Calculated properties

With PW6B95-D3(BJ)//ωB97X-D3(BJ), we obtain for the gas-phase protolysis of the vanadium complex V(N(CH₃)₂)4 by CH₃OH to give V(N(CH₃)₂)3(CH₃O) + HN(CH₃)₂ (remark: the same calculation in ωB97M-V missed its lab check on transition metals' reaction enthalpies) an enthalpy change from reactants to products at 298 K of -38.5 kJ/mol. With transition-state theory with Eckart tunneling on PW6B95-D3(BJ)//ωB97X-D3(BJ), we obtain for the gas-phase ligand exchange WOF4 + SiCl4 → WOClF3 + SiCl3F (remark: not checked against measurements; part of the path wasn't followed, so the barrier may be higher) a log10 rate constant (cm3 molecule-1 s-1, 100 °C, high-P limit) of -24.6, a log10 rate constant (cm3 molecule-1 s-1, 200 °C, high-P limit) of -22.5, a log10 rate constant (cm3 molecule-1 s-1, 300 °C, high-P limit) of -21.2 and a log10 rate constant (cm3 molecule-1 s-1, 400 °C, high-P limit) of -20.2. Calculations on a Cl atom (in Cl3Si; bonded to Si, and to Pd of the surface) of reacted Si2Cl6 (split into Cl3Si (on Pd), 2 × Cl (on Pd) and ClSi (on Pd)) on clean Pd(111) (coverage 0.95 per nm²) with RPBE ΔSCF on r2SCAN+rVV10 geometries (remark: its lab check passed, but had no case like this; other products may be lower) yield a binding energy of the Cl 2p3/2 photoemission line (zero at the Fermi level, calibrated using one measured line) of 198.23 eV. Calculations on C-precovered Rh(211) (5.6 C per nm²) with adsorbed CO (1.07 nm² cell) with rev-vdW-DF2 (remark: the surface itself rearranges; the layer has a lower arrangement that the search missed) yield a minimum bond length from adsorbed-species carbon to surface rhodium of 2.00 Å and an intra-adsorbate C–O bond length of 1.17 Å.